At the PBEsol ΔSCF on r²SCAN+rVV10 geometries level, a Sc atom (in C10H10O3Sc; bonded to 6 C, and to 2 O of the surface) of the adsorbed product of the step O-Sc(C5H5)2* + O3 → O-Sc(C5H5)(C5H5O3)* (earlier: ScCp3 binds at O-H and loses Cp as CpH) on silanol-terminated SiO$_2$ (α-cristobalite, (101) face) with 4.9 single ≡Si–OH sites per nm² (surface coverage 0.61 nm⁻²) (remark: not checked against measurements; the product may have lower forms; less sure for a transition metal in a compound) shows a core-level Sc 2p3/2 binding-energy shift (relative to Sc bonded to 15 C in gaseous ScCp3) of 0.04 eV.